Calculated properties

With r2SCAN meta-GGA, we obtain for La4In5Se13 [Pbam] a density of states within about 0.4 eV of the Fermi level of 0.141 states/eV per atom, a shear modulus (Hill average) of 23.91 GPa, a Young's modulus (Hill average) of 63.34 GPa, a Poisson's ratio (Hill average) of 0.325, a longitudinal speed of sound in a polycrystal of 3.923 km/s and a transverse speed of sound in a polycrystal of 1.998 km/s.

Calculations on Al2Se3S2 [Cm, no. 8] (under uniaxial strain of +1% in the [010] direction) with optB88-vdW yield a theoretical smallest direct gap of 2.127 eV.